compound; symmetry; functional; remark; energy difference ΔE with respect to the R-3c phase [meV/atom]
Lu2Se3; P21/m; optB86b-vdW; doubtful: it includes the strain energy of another functional's geometry; 29.98